First-principles data

compound & space group & system & functional & remark & result \\
\hline
CuNb₁₈O₃₆Ti₅ & P1, No. 1 & - & r2SCAN+U & - & modulus of rigidity 58 GPa; Young's modulus E 155 GPa \\
CuO₃Ta & R3̄c, No. 167 & - & the study of doping limits (r2SCAN, against HSE06's band edges) & - & p-type Fermi level limit above Ev 0.49 eV; EC − EF at the n-type doping limit 1.75 eV \\
Ca₄F₆O & P4₂/nmc, No. 137 & - & DFT (r2SCAN) & - & separation between the STH level and the top of the valence band 2.91 eV; hole self-trapping energy 1.387 eV \\
ScIn3S6 & I41/amd & neutral In vacancy & r2SCAN+rVV10 & - & vacancy-induced Δμ_tot 0.99 μB \\
Bi₃SbTe₆ & P2₁/m, No. 11 & interstitial Cu atom & a hydrogen-like model (on r2SCAN+rVV10's band mass) & a hydrogen-like estimate & donor level below the CBM 0.00 eV; ionization energy of the deepest defect level, measured from the nearer band edge 0.00 eV \\
Bi₄Sc₅Se & I4/mmm, No. 139 & (112)-oriented surface & r2SCAN+rVV10 & - & electron work function 4.02 eV \\
N₄NiTi₆ & Cmcm, No. 63 & (130)-oriented surface & the study of a molecule's splitting in DFT (r2SCAN, on a path from the gas that only a learned potential relaxed) & on (130) & DFT-r2SCAN reaction barrier for H₂O dissociation starting from the free molecule and clean surface 0.00 eV \\
AsBiIn₂ & I4̄2d, No. 122 & - & r2SCAN+rVV10 & - & D_calc 6.54 g/cm^3; formation energy with respect to competing phases 20 meV/atom; cohesive energy 2.91 eV atom⁻¹; DOS(EF) 0.00 per eV per atom \\
Nb4Ru & R-3m & (10-10) surface & DFT (r2SCAN) & - & electron work function 3.80 eV \\
Mg₄O₉Sb₂ & P1̄, No. 2 & - & DFT (r2SCAN) & - & donor level depth EC − ED (hydrogenic model) 90.7 meV; effective donor Bohr radius aD 8.4 Å; static relative permittivity εr screening a point charge 9.4 \\
Cu₆In₆Nd & Immm, No. 71 & - & DFT (r2SCAN) & - & modulus of rigidity 55 GPa; Young's modulus E 139 GPa \\
LaP₇ & P2₁/c, No. 14 & (001)-oriented surface & r2SCAN+rVV10 & - & E_surf 0.90 J m-2 \\
SrV2O6 & Pnma & - & DFT (r2SCAN) & - & electron polaron level depth (E_CBM − ε_pol) 1.32 eV; self-trapping energy EST for electrons 0.57 eV; energy gain from electron self-localization on a metal or metalloid atom 0.57 eV \\
AgCdCuSiTe₄ & I4̄, No. 82 & Si-site In & the study of a defect (r2SCAN+rVV10, against HSE06's band edges) & - & E_form (mid-gap Fermi level, growth conditions favoring the defect) 0.36 eV \\
HfZr5N5 & C2/m & (201) surface & DFT (r2SCAN) & - & E_surf 2.01 J m-2 \\
Cu2MnTe3 & P21/m & - & r2SCAN+rVV10 & - & D_calc 6.67 g/cm^3; formation energy with respect to competing phases 15 meV/atom; cohesive energy 3.44 eV atom⁻¹; DOS(EF) 0.37 per eV per atom \\